Simulation summary

When NaNbO(SeO3)2 (Cmc21) is calculated with r²SCAN+rVV10, the average Bader charge of Na is 0.90 e, the average Bader charge of Nb is 2.90 e, the average Bader charge of Se is 2.14 e and the average Bader charge of O is -1.16 e.
When Cd4PoSe3 (Pmm2) is calculated with r²SCAN+rVV10, the average Bader charge of Cd is 0.73 e, the average Bader charge of Po is -0.51 e and the average Bader charge of Se is -0.81 e.
We ran r2SCAN meta-GGA on LaNiPdSi2 (I-4m2) and found that its average Bader charge of La is 1.56 e, its average Bader charge of Ni is -0.35 e, its average Bader charge of Pd is -0.93 e and its average Bader charge of Si is -0.15 e.
When rubidium gold neptunium selenide (RbAuNpSe3) (Cmcm) is calculated with r²SCAN+rVV10, the average Bader charge of Rb is 0.81 e, the average Bader charge of Au is -0.17 e, the average Bader charge of Np is 1.88 e and the average Bader charge of Se is -0.84 e.
We ran r2SCAN meta-GGA on Ca2Ir2GaGe3 (Cm) and found that its average Bader charge of Ca is 1.39 e, its average Bader charge of Ir is -1.38 e, its average Bader charge of Ga is 0.17 e and its average Bader charge of Ge is -0.06 e.
We ran r²SCAN+U on strontium manganese fluoride (SrMnF4) (I41/a) and found that its average Bader charge of Sr is 1.73 e, its average Bader charge of Mn is 1.64 e and its average Bader charge of F is -0.84 e.
When RuRh2Al3 intermetallic (P4/mmm) is calculated with r2SCAN meta-GGA, the average Bader charge of Ru is -2.33 e, the average Bader charge of Rh is -1.97 e and the average Bader charge of Al is 2.09 e.
When nickel gallium antimonide (NiGaSb) (F-43m) is calculated with r2SCAN meta-GGA, the average Bader charge of Ni is -0.42 e, the average Bader charge of Ga is 0.39 e and the average Bader charge of Sb is 0.03 e.
We ran r2SCAN meta-GGA on yttrium nickel silicide (YNi2Si) (Pnma) and found that its average Bader charge of Y is 1.65 e, its average Bader charge of Ni is -0.67 e and its average Bader charge of Si is -0.31 e.
When lanthanum yttrium phosphide (LaY5P6) (C2/m) is calculated with r2SCAN meta-GGA, the average Bader charge of La is 1.69 e, the average Bader charge of Y is 1.87 e and the average Bader charge of P is -1.84 e.
We ran r2SCAN meta-GGA on scandium hafnium niobium silicide (ScHf4NbSi4) (P4/m) and found that its average Bader charge of Sc is 1.38 e, its average Bader charge of Hf is 1.23 e, its average Bader charge of Nb is 0.33 e and its average Bader charge of Si is -1.66 e.
We ran r2SCAN meta-GGA on TiTa5 intermetallic (Cmmm) and found that its average Bader charge of Ti is 1.00 e and its average Bader charge of Ta is -0.20 e.
We ran r2SCAN meta-GGA on PtGeS (Pca21) and found that its average Bader charge of Pt is -0.31 e, its average Bader charge of Ge is 0.87 e and its average Bader charge of S is -0.56 e.
We ran r2SCAN meta-GGA on barium strontium vanadium nitride (BaSrV4N8) (P-31m) and found that its average Bader charge of Ba is 1.51 e, its average Bader charge of Sr is 1.63 e, its average Bader charge of V is 1.97 e and its average Bader charge of N is -1.38 e.
When ScRu2Al2 intermetallic (P4/mbm) is calculated with r2SCAN meta-GGA, the average Bader charge of Sc is 1.52 e, the average Bader charge of Ru is -2.39 e and the average Bader charge of Al is 1.63 e.
When EuPt4Ag intermetallic (F-43m) is calculated with r2SCAN meta-GGA, the average Bader charge of Eu is 1.50 e, the average Bader charge of Pt is -0.43 e and the average Bader charge of Ag is 0.23 e.
When Hg7P6Br4 (P21/c) is calculated with r2SCAN meta-GGA, the average Bader charge of Hg is 0.39 e, the average Bader charge of P is -0.06 e and the average Bader charge of Br is -0.60 e.
We ran r2SCAN meta-GGA on V2Zn3 (I4/mmm) and found that its average Bader charge of V is 0.60 e and its average Bader charge of Zn is -0.40 e.
When nickel zinc silicide (Ni8ZnSi2) (C2/m) is calculated with r2SCAN meta-GGA, the average Bader charge of Ni is -0.18 e, the average Bader charge of Zn is 0.29 e and the average Bader charge of Si is 0.57 e.
When PrRhIn intermetallic (P-62m) is calculated with r2SCAN meta-GGA, the average Bader charge of Pr is 1.43 e, the average Bader charge of Rh is -1.37 e and the average Bader charge of In is -0.07 e.
We ran r2SCAN meta-GGA on LaCoC2 (Cc) and found that its average Bader charge of La is 1.68 e, its average Bader charge of Co is 0.15 e and its average Bader charge of C is -0.91 e.
When magnesium rhodium phosphide (Mg2Rh5P3) (Cmc21) is calculated with r2SCAN meta-GGA, the average Bader charge of Mg is 1.65 e, the average Bader charge of Rh is -0.44 e and the average Bader charge of P is -0.37 e.
When Na2TcH9 (P-62m) is calculated with r2SCAN meta-GGA, the average Bader charge of Na is 0.88 e, the average Bader charge of Tc is 0.96 e and the average Bader charge of H is -0.30 e.
We ran r2SCAN meta-GGA on magnesium ruthenium boride (MgRuB4) (Pbam) and found that its average Bader charge of Mg is 1.72 e, its average Bader charge of Ru is 0.06 e and its average Bader charge of B is -0.44 e.